DFT results

a-Si3N4 with 4.3 NH2/nm² and 4.3 NH/nm², reaction N-H* + MoO2Cl2 → N-MoO2Cl* + HCl at a full inhibitor layer of acetic acid (bound by AcOH + NH2* → C2H3O2* + NH3; 4.3 per nm²), 1.16 nm² cell / r2SCAN+rVV10 (remark: one patch of a glass that a learned potential made; the slab has a lower form) / QTAIM charge of the reacting N atom at the transition state -1.94 e / QTAIM charge of the reacting H atom at the transition state 0.43 e / QTAIM charge of the reacting Mo atom at the transition state 2.50 e / QTAIM charge of the reacting Cl atom at the transition state -0.58 e